{"compound": "sinoite (Si2N2O)", "system": "P(Si)-C(N) complex, charge -1, spin 1/2, about C1 symmetry", "method": "HSE06", "remark": "this charge is never the stable one", "total net spin on carbon atoms [electrons]": 0.02, "total net spin on nitrogen atoms [electrons]": 0.28, "total net spin on oxygen atoms [electrons]": 0.18, "total net spin on phosphorus atoms [electrons]": 0.45, "total net spin on silicon atoms [electrons]": 0.07}
{"compound": "aqueous species Mn(C2H8N2)2(H2O)2²⁺", "system": "octahedral, sextet, ligand bound by 4 amine N; ligand, in any protonation state: ethylenediamine", "method": "B3LYP-D4/C-PCM with no outer waters", "shortest Mn–N(amine) bond length [Å]": 2.265, "longest manganese–amine N bond length [Å]": 2.276, "length of the shortest Mn–OH₂ bond [Å]": 2.281, "maximum Mn–O distance to coordinated water [Å]": 2.286}
{"compound": "gas-phase metathesis SiH(CH3)2(N(CH3)2) + Al(CH3)3 → Si(CH3)3(N(CH3)2) + AlH(CH3)2", "method": "ωB97X-D3(BJ)", "S(TS) − S(separated reactants) at 298 K and 1 bar on the singlet spin surface [J/(mol K)]": -234.1, "ZPVE term in the enthalpy barrier for the singlet channel with respect to infinitely separated reactants [kJ mol⁻¹]": 14.6}
{"compound": "amorphous Ta2O5 with a surface OH density of 4.7 nm⁻²", "system": "etch step HF(g) → F (on 1 Ta) + H (on 1 OH) (HF splitting its H-F bond, starting over Ta and O), 1.27 nm² cell", "method": "HSE06-D3(BJ)//r2SCAN+rVV10", "remark": "not checked against measurements; one patch of a glass that a learned potential made; the surface is metastable, as it has a lower form", "activation energy Ea with respect to the adsorbed reactant state [eV]": 0.54, "ΔE‡ measured from the separated reactants [eV]": -0.41, "reverse barrier [eV]": 0.17}
{"compound": "decomposition of surface-bound SiBrI to surface-bound SiBr and I on Si-terminated ZrSi2(021) (c < a < b)", "method": "RPBE//rev-vdW-DF2", "transition-state energy relative to the adsorbed reactant [eV]": 0.22}
{"compound": "O-site vacancy in 5:1 In:Sn amorphous oxide (cation atomic ratio)", "system": "mean over 5 sites with 2 In + 1 Sn around the O site", "method": "HSE06", "remark": "a learned potential made the glass; probably too shallow; leaves out levels buried in the valence band; some of its traps are shallow in r2SCAN, and may ionise in a larger cell", "filled KS defect level vs. CBM, q = 0 [eV]": -0.78}
{"compound": "hexagonal WC", "space_group": "P-6m2", "system": "Ti randomly substituted for W, 11.8 per 100 lattice sites, or 24% of the W sites", "method": "PBEsol", "shortest Ti–Ti distance [Å]": 2.75, "smallest separation between any titanium atom and its nearest tungsten neighbour [Å]": 2.77, "smallest separation between any titanium atom and its nearest carbon neighbour [Å]": 2.14, "shortest W–W distance [Å]": 2.80, "smallest separation between any tungsten atom and its nearest carbon neighbour [Å]": 2.13, "shortest C–C distance [Å]": 2.69}
{"compound": "the reaction CoCp(CO)2* → Co(CO)2* + (Cp)* on Co/Si-terminated CoSi(100) precovered with 6.4 Cl per nm²", "system": "1.56 nm² cell", "method": "harmonic transition-state theory on RPBE//rev-vdW-DF2", "remark": "the surface itself rearranges; the layer rearranges into a higher form than its reference, and a lower one may exist; DFT didn't follow the whole path; may be too fast, as any rise to the separated fragments isn't counted; the reactant is unbound in this method, so this means little", "log10 of the forward rate constant in s⁻¹ at 200 °C": -4.6, "log10 of the forward rate constant in s⁻¹ at 300 °C": -1.5, "log10 of the forward rate constant in s⁻¹ at 400 °C": 0.7}
{"compound": "fluorinated monoclinic HfO2(-111), with 18.3 F per nm²", "system": "etch step *HfF4 + *O + HF(g) + HF(g) → *HfF4-F + *O-H + HF(g) (HF splitting its H-F bond over HfF4 and O, with a second HF as the proton's relay), at a site where one Hf atom starts bonded to O at 1.96, O at 1.98, O at 2.22, F at 2.01, F at 2.05, F at 2.14, F at 2.34 Å, 1.31 nm² cell", "method": "RPBE//r2SCAN+rVV10", "remark": "not checked against measurements; a better way to the gas may need less; the product is barely a minimum; the surface is metastable, as it has a lower form", "desorption energy of the product molecule [eV]": 0.11}
{"compound": "HfO2 on Si(001) with an interfacial SiO2 layer", "system": "Si dangling bond (backed by two Si and one O) with added NH2 (charge 0; 0.2 Å into the amorphous SiO2 from the Si/SiO2 interface at the channel's upper face; nearest its centre are N at 0.2 Å, H at 1.1 Å and H at 1.1 Å) in a stack", "method": "PBEsol on HSE06 geometries", "remark": "atoms' shifts narrowly missed their lab check; one small model of the interface", "initial-state Si 2p XPS shift produced by the defect at a single atomic site 3.2 Å from its center [eV]": -0.08, "initial-state O 1s XPS shift produced by the defect at a single atomic site 3.3 Å from its center [eV]": 0.02, "initial-state O 1s XPS shift produced by the defect at a single atomic site 3.4 Å from its center [eV]": 0.18, "initial-state Si 2p XPS shift produced by the defect at a single atomic site 3.4 Å from its center [eV]": 0.04, "initial-state Si 2p XPS shift produced by the defect at a single atomic site 3.5 Å from its center [eV]": 0.07, "initial-state Si 2p XPS shift produced by the defect at a single atomic site 3.6 Å from its center [eV]": 0.10}
{"compound": "diamond cubic Si", "system": "Sn(Si)-S(Si) complex, charge +1, spin 1/2, about C3v symmetry, nucleus: Si with 4 Si at 2.36 Å, 5.85 Å from the atom with the most spin, mean of 3 alike", "method": "PBEsol on HSE06 geometries", "remark": "probably depends on the cell's size; the isotropic part lacks core polarization", "isotropic hyperfine interaction with the ²⁹Si nucleus [MHz]": -14.8, "²⁹Si anisotropic hyperfine parameter b (with A∥ = a + 2b) [MHz]": -0.34}
{"compound": "bare (111)-oriented bixbyite In2O3 surface", "system": "etch step Br2(g) → Br (on 1 O) + Br (on 2 In) (Br2 breaking its Br-Br bond), 1.78 nm² cell", "method": "r2SCAN+rVV10", "remark": "charges from the smooth valence density", "net charge of the gas-derived atoms at the transition state from Bader analysis [e]": -0.28, "total QTAIM charge of the gas-derived atoms with the reaction products adsorbed [e]": -0.33}
{"compound": "loss of one F atom from adsorbed BF2 to the Ir(100) surface, leaving BF* and F*", "method": "r2SCAN+rVV10//rev-vdW-DF2", "remark": "not checked against measurements", "ΔEr (each adsorbed species calculated separately) [eV]": 0.06}
{"compound": "θ-CuAl2(001)/WC-type TaN(0001) coincidence interface with Al and Ta terminations respectively, Cu on an Al site", "system": "substituting on the most compressed Al site, one antisite atom per 1.08 nm², matched at 3:15 surface cells, rotated by 15°, TaN strained by 0.1% and -3.7%", "method": "r2SCAN", "remark": "not checked against measurements; an idealized interface, with no sites tried inside the TaN", "bulk-to-segregation-site energy difference for the solute, substitutional in bulk CuAl2 as reference (negative = exothermic segregation) [eV]": -0.51}
{"compound": "amorphous In-Zn mixed oxide with a molar In-to-Zn ratio of 2:1", "system": "O atom (of a hydroxyl; neighbours Zn at 2.06 Å (which has 4 O), In at 2.23 Å (6 O), In at 2.31 Å (6 O); H at 0.980 Å; 0.98 Å from the defect) at interstitial H (charge +1; as a hydroxyl; nearest metals In at 2.6 Å, Zn at 2.6 Å, In at 2.7 Å, In at 3.1 Å and In at 3.2 Å)", "method": "LAK with a full core hole on r2SCAN geometries", "remark": "such values missed their lab check; a learned potential made the glass; includes a lasting rearrangement of the glass", "shift in the O K-edge absorption threshold with respect to the same atom without the defect [eV]": 1.81, "O K-edge NEXAFS centroid shift referenced to the same atom without the defect [eV]": 1.17}
{"compound": "(111) facet of BaF2", "system": "reaction Ba* + 2 F* + 2 SiH4(g) → Ba vacancy + BaH2(g) + 2 SiH3F(g) at a top Ba atom (originally bonded to 7 F), 1.48 nm² cell", "method": "HSE06-D3(BJ)//r2SCAN+rVV10", "remark": "r2SCAN+rVV10 missed its lab check on which materials etch", "net reaction energy per atom removed [eV]": 8.40}
{"compound": "reaction HCOOH* → HCO* + OH* on Ru(0001) precovered with 1.3 dmpd per nm²", "system": "1.59 nm² cell, dmpd: 2,4-dimethylpentadienyl", "method": "RPBE//rev-vdW-DF2", "remark": "the clean surface's cell may differ in width", "ETS(covered) − ETS(clean), both relative to the gas phase [eV]": 0.11}
{"compound": "Ru(PF3)3* dissociation into Ru(PF3)2* and PF3* on the Al/Ru-terminated RuAl(110) surface", "method": "harmonic transition-state theory on rev-vdW-DF2", "remark": "this method missed its lab check on barriers", "log10 of the forward rate constant in s⁻¹ at 200 °C": 11.0, "log10 of the forward rate constant in s⁻¹ at 300 °C": 11.3, "log10 of the forward rate constant in s⁻¹ at 400 °C": 11.6}
{"compound": "the aqueous cleavage of the Si-C bond of SiF3-CH2Cl (a cluster model of a low-k film, as made or after a plasma) by HF", "system": "3 further explicit waters, etchant at 1 mol/L, associative path", "method": "r2SCAN-D4/SMD//B3LYP-D4", "remark": "this method missed its lab check; the change with temperature is unreliable", "log10 k (Eyring, per bond, k in s⁻¹, 80 °C, 1 M etchant)": -5.3}
{"compound": "wurtzite AlN", "space_group": "P63mc", "system": "Cr on Al's site, charge +2, spin 1/2, about Cs symmetry, nucleus: Al with 4 N at 1.87 to 1.97 Å, 3.12 Å from the atom with the most spin, mean of 2 alike", "method": "HSE06", "remark": "the isotropic part lacks core polarization", "smallest-magnitude principal value of the ²⁷Al hyperfine tensor [MHz]": 8.55, "principal ²⁷Al hyperfine coupling of second-largest magnitude [MHz]": 9.12, "largest-magnitude principal component of A(²⁷Al) [MHz]": 13.2}
{"compound": "amorphous Ga-Zn oxide (Ga:Zn = 2:1)", "system": "Zn atom (bonded to 4 O; 2.93 Å from the defect) at an O vacancy (charge +2; the missing O was bonded to 3 Ga; nearest metals Ga at 2.1 Å, Ga at 2.1 Å, Ga at 2.6 Å, Ga at 2.8 Å and Zn at 2.9 Å)", "method": "r2SCAN", "remark": "such values missed their lab check; a learned potential made the glass", "⁶⁷Zn NQCC (C_Q) [MHz]": 24.7, "quadrupolar asymmetry": 0.14}
{"compound": "polar orthorhombic (Pca21) ZrO2 with Y on 12.5% of the cation sites and W on 6.25% of the cation sites", "system": "stress-free, one quasi-random Zr26Y4W2O64 cell, uniform polarization reversal with oxygen crossing the cation planes, through Pbcm", "method": "HSE06 on r2SCAN+rVV10 geometries", "theoretical energy gap (at the transition state) [eV]": 3.42}
{"compound": "monoclinic ZrO2", "system": "La(Zr)-La(Zr) complex, charge -1, spin 1/2, about C1 symmetry, nucleus: O with 3 Zr at 2.05 to 2.18 Å, 2.84 Å from the atom with the most spin", "method": "r2SCAN on HSE06 geometries", "remark": "this charge is never the stable one", "¹⁷O quadrupolar coupling constant CQ [MHz]": 1.10, "atomic spin population (Voronoi partitioning) [electrons]": 0.035}
{"compound": "amorphous As2Se3", "system": "reaction As-Se + HF → As-F + H-Se of one molecule with one As-Se bond, at one 2.49 Å bond picked for a low transition state, with the attacked As bonded to 3 Se, and the leaving Se to 2 As at an angle of 90° to the bond", "method": "rev-vdW-DF2 on r2SCAN+rVV10 geometries", "remark": "not checked against measurements; a learned potential made the glass", "E(pre-reaction complex) − E(empty glass) − E(free molecule) [eV]": -0.24}